First-principles data

NdBi2O4I [P4/mmm], Pb substitutional on Bi by r²SCAN with HSE06 band edges (remark: 4f levels left out) -> (0/-) CTL above the VBM 0.38 eV, (0/-) CTL below the CBM 1.67 eV
Ba3ZnNb2O9 [P-3m1], Co on Zn's site by r²SCAN with HSE06 band edges (remark: further charges may be stable) -> (3+/2+) CTL above the VBM 1.16 eV, (3+/2+) CTL below the CBM 3.19 eV, (2+/+) CTL above the VBM 1.36 eV, (2+/+) CTL below the CBM 3.00 eV, (+/0) CTL above the VBM 1.98 eV, (+/0) CTL below the CBM 2.38 eV